a free-standing (-101) film of 8 cation layers cut from monoclinic (P21/c) Hf0.5Zr0.5O2, Hf and Zr in alternate planes, with 3 NH3 taken up on each face per 35 Å² cell by r2SCAN+rVV10 (remark: not checked against measurements) → mean bond length in cation layer 1 (counted from the surface, mean of both faces) 2.139 Å, mean bond length in cation layer 2 (counted from the surface, mean of both faces) 2.137 Å, mean bond length in cation layer 3 (counted from the surface, mean of both faces) 2.135 Å, mean bond length in cation layer 4 (counted from the surface, mean of both faces) 2.134 Å
a free-standing (001) film of 4 cation layers cut from monoclinic (P21/c) ZrO2, with 2 × (O replaced by 2 F) on each face per 27 Å² cell by r2SCAN+rVV10 (remark: not checked against measurements) → mean bond length of F bound to 1 cation (at the surface) 1.89 Å, mean Bader charge of F bound to 1 cation (at the surface) -0.66 e, mean bond length of F bound to 2 cations (at the surface) 2.11 Å, mean Bader charge of F bound to 2 cations (at the surface) -0.75 e, mean bond length of O bound to 3 cations (at the surface) 2.11 Å, mean Bader charge of O bound to 3 cations (at the surface) -1.31 e